Calculated properties

La<sub>5</sub>Sn<sub>2</sub>C<sub>2</sub> (lanthanum tin carbide) [Pbam, no. 55] by r²SCAN → La-5d N(E<sub>F</sub>) per eV per La atom 0.36, La-4f N(E<sub>F</sub>) per eV per La atom 0.042, Sn-5s N(E<sub>F</sub>) per eV per Sn atom 0.002, Sn-5p N(E<sub>F</sub>) per eV per Sn atom 0.089, C-2p N(E<sub>F</sub>) per eV per C atom 0.084
intermetallic BaCaLa<sub>2</sub>Ni [P4/mmm, no. 123] by r²SCAN → Ba-5d N(E<sub>F</sub>) per eV per Ba atom 0.94, Ca-3d N(E<sub>F</sub>) per eV per Ca atom 0.32, La-5d N(E<sub>F</sub>) per eV per La atom 0.94, La-4f N(E<sub>F</sub>) per eV per La atom 0.077, Ni-3d N(E<sub>F</sub>) per eV per Ni atom 0.21
intermetallic HfNb<sub>3</sub>Co<sub>8</sub> [P3m1, no. 156] by r²SCAN → Hf-5d N(E<sub>F</sub>) per eV per Hf atom 0.57, Nb-4d N(E<sub>F</sub>) per eV per Nb atom 0.79, Co-3d N(E<sub>F</sub>) per eV per Co atom 0.68
intermetallic Zr<sub>3</sub>AuZn<sub>8</sub> [R3m, no. 160] by r²SCAN → Zr-4d N(E<sub>F</sub>) per eV per Zr atom 1.29, Au-5d N(E<sub>F</sub>) per eV per Au atom 0.16, Zn-3d N(E<sub>F</sub>) per eV per Zn atom 0.013
intermetallic Pd<sub>15</sub>AuIn<sub>4</sub> [P4/mmm, no. 123] by r²SCAN → Pd-4d N(E<sub>F</sub>) per eV per Pd atom 0.75, Au-5d N(E<sub>F</sub>) per eV per Au atom 0.12, In-5s N(E<sub>F</sub>) per eV per In atom 0.14, In-5p N(E<sub>F</sub>) per eV per In atom 0.13
Y<sub>2</sub>ScIrGa<sub>3</sub>Ge<sub>2</sub> [Amm2, no. 38] by r²SCAN → Ge-4p N(E<sub>F</sub>) per eV per Ge atom 0.075
intermetallic YIn [Pnma, no. 62] by r²SCAN → Y-4d N(E<sub>F</sub>) per eV per Y atom 0.76, In-5s N(E<sub>F</sub>) per eV per In atom 0.027, In-5p N(E<sub>F</sub>) per eV per In atom 0.22
ZrRuAl5 [P4/mmm] by r²SCAN → Zr-4d N(E<sub>F</sub>) per eV per Zr atom 0.63, Ru-4d N(E<sub>F</sub>) per eV per Ru atom 0.55, Al-3p N(E<sub>F</sub>) per eV per Al atom 0.19
Ba2MgPt2Sn3 [Cm] by r²SCAN → Ba-5d N(E<sub>F</sub>) per eV per Ba atom 0.49, Pt-5d N(E<sub>F</sub>) per eV per Pt atom 0.17, Sn-5s N(E<sub>F</sub>) per eV per Sn atom 0.037, Sn-5p N(E<sub>F</sub>) per eV per Sn atom 0.38
Hf<sub>4</sub>C<sub>3</sub>S [P6<sub>3</sub>/mmc, no. 194] by r²SCAN → Hf-5d N(E<sub>F</sub>) per eV per Hf atom 0.36, C-2p N(E<sub>F</sub>) per eV per C atom 0.064, S-3p N(E<sub>F</sub>) per eV per S atom 0.034
intermetallic Sc<sub>4</sub>Pd<sub>9</sub>Al<sub>24</sub> [P-1, no. 2] by r²SCAN → Sc-3d N(E<sub>F</sub>) per eV per Sc atom 0.57, Pd-4d N(E<sub>F</sub>) per eV per Pd atom 0.086, Al-3p N(E<sub>F</sub>) per eV per Al atom 0.16
BaPt4Ga6 [P-6m2] by r²SCAN → Ba-5d N(E<sub>F</sub>) per eV per Ba atom 0.31, Pt-5d N(E<sub>F</sub>) per eV per Pt atom 0.27, Ga-4s N(E<sub>F</sub>) per eV per Ga atom 0.091, Ga-4p N(E<sub>F</sub>) per eV per Ga atom 0.30
intermetallic SrPt<sub>5</sub>Ga<sub>2</sub> [Immm, no. 71] by r²SCAN → Sr-4d N(E<sub>F</sub>) per eV per Sr atom 0.18, Pt-5d N(E<sub>F</sub>) per eV per Pt atom 0.28, Ga-4s N(E<sub>F</sub>) per eV per Ga atom 0.062, Ga-4p N(E<sub>F</sub>) per eV per Ga atom 0.22
ScSnTe (scandium tin telluride) [P4/nmm, no. 129] by r2SCAN+rVV10 → Sc-3d N(E<sub>F</sub>) per eV per Sc atom 0.58, Sn-5s N(E<sub>F</sub>) per eV per Sn atom 0.046, Sn-5p N(E<sub>F</sub>) per eV per Sn atom 0.46, Te-5s N(E<sub>F</sub>) per eV per Te atom 0.005, Te-5p N(E<sub>F</sub>) per eV per Te atom 0.27
tetragonal La3AuN [P4/mbm, No. 127] by r2SCAN+rVV10 → La-5d N(E<sub>F</sub>) per eV per La atom 0.89, La-4f N(E<sub>F</sub>) per eV per La atom 0.077, Au-5d N(E<sub>F</sub>) per eV per Au atom 0.12, N-2p N(E<sub>F</sub>) per eV per N atom 0.047
HfTa5Nb4 [P4/mmm] by r²SCAN → Hf-5d N(E<sub>F</sub>) per eV per Hf atom 1.18, Ta-5d N(E<sub>F</sub>) per eV per Ta atom 1.13, Nb-4d N(E<sub>F</sub>) per eV per Nb atom 1.11
intermetallic VCr [Imma, no. 74] by r²SCAN → V-3d N(E<sub>F</sub>) per eV per V atom 1.00, Cr-3d N(E<sub>F</sub>) per eV per Cr atom 0.54
B2 thorium monoarsenide by r²SCAN → Th-6d N(E<sub>F</sub>) per eV per Th atom 0.73, Th-5f N(E<sub>F</sub>) per eV per Th atom 0.16, As-4s N(E<sub>F</sub>) per eV per As atom 0.001, As-4p N(E<sub>F</sub>) per eV per As atom 0.076
La<sub>2</sub>Co<sub>4</sub>Ge<sub>3</sub>P [P4mm, no. 99] by r²SCAN → La-5d N(E<sub>F</sub>) per eV per La atom 0.65, La-4f N(E<sub>F</sub>) per eV per La atom 0.079, Co-3d N(E<sub>F</sub>) per eV per Co atom 0.73, Ge-4s N(E<sub>F</sub>) per eV per Ge atom 0.036, Ge-4p N(E<sub>F</sub>) per eV per Ge atom 0.30, P-3p N(E<sub>F</sub>) per eV per P atom 0.19
intermetallic LaRh<sub>2</sub>Ga<sub>9</sub> [P6/mmm, no. 191] by r²SCAN → La-5d N(E<sub>F</sub>) per eV per La atom 0.92, La-4f N(E<sub>F</sub>) per eV per La atom 0.26, Rh-4d N(E<sub>F</sub>) per eV per Rh atom 0.44, Ga-4s N(E<sub>F</sub>) per eV per Ga atom 0.13, Ga-4p N(E<sub>F</sub>) per eV per Ga atom 0.17
intermetallic LaAu [Cmcm, no. 63] by r²SCAN → La-5d N(E<sub>F</sub>) per eV per La atom 0.81, La-4f N(E<sub>F</sub>) per eV per La atom 0.10, Au-5d N(E<sub>F</sub>) per eV per Au atom 0.042
Y<sub>3</sub>PN<sub>5</sub> [I4/mcm, no. 140] by r²SCAN → Y-4d N(E<sub>F</sub>) per eV per Y atom 0.11, P-3p N(E<sub>F</sub>) per eV per P atom 0.012, N-2p N(E<sub>F</sub>) per eV per N atom 0.64
CoRhIr2 [Cm] by r²SCAN → Co-3d N(E<sub>F</sub>) per eV per Co atom 1.14, Rh-4d N(E<sub>F</sub>) per eV per Rh atom 0.76, Ir-5d N(E<sub>F</sub>) per eV per Ir atom 0.72
Ti3Rh2Pt2 [C2/m] by r²SCAN → Ti-3d N(E<sub>F</sub>) per eV per Ti atom 1.04, Rh-4d N(E<sub>F</sub>) per eV per Rh atom 0.39, Pt-5d N(E<sub>F</sub>) per eV per Pt atom 0.20